DFT results

Crystal	Symmetry	Theory	Result
CaLaO(BO3)	No. 62	HSE06, on the structure from r²SCAN	ion-clamped dielectric constant from the HSE06 hybrid functional 3.02
indium tantalum sulfide (InTa2S4)	No. 166	r²SCAN+rVV10	volume 20.1 A^3/atom